{"formula": "Cu3Si2", "sg": "No. 166", "xc": "r²SCAN", "formation energy per atom [eV/atom]": 0.12}
{"formula": "IrCs2Te3O12", "sg": "No. 12", "xc": "r²SCAN", "formation energy per atom [eV/atom]": -1.27}
{"formula": "Pt2IrLa8C", "sg": "No. 10", "xc": "r²SCAN", "formation energy per atom [eV/atom]": -0.61}
{"formula": "MoNb3Ta2", "sg": "No. 65", "xc": "r²SCAN", "formation energy per atom [eV/atom]": -0.04}
{"formula": "CaAc2H8", "sg": "Immm", "xc": "r²SCAN", "formation energy per atom [eV/atom]": -0.67}
{"formula": "GaCu2Pd3", "sg": "No. 65", "xc": "r²SCAN", "formation energy per atom [eV/atom]": -0.38}
{"formula": "Co2VPaH6", "sg": "No. 166", "xc": "r²SCAN", "formation energy per atom [eV/atom]": -0.31}
{"formula": "In2Ir4BaGe4", "sg": "No. 121", "xc": "r²SCAN", "formation energy per atom [eV/atom]": -0.53}
{"formula": "ZnAgTlF6", "sg": "No. 163", "xc": "r²SCAN", "formation energy per atom [eV/atom]": -1.98}
{"formula": "Ag2Cs3I7", "sg": "No. 139", "xc": "r2SCAN+rVV10", "formation energy per atom [eV/atom]": -1.00}
{"formula": "Rh2TiY", "sg": "No. 123", "xc": "r²SCAN", "formation energy per atom [eV/atom]": -0.80}
{"formula": "RhCaAs", "sg": "No. 139", "xc": "r²SCAN", "formation energy per atom [eV/atom]": -0.98}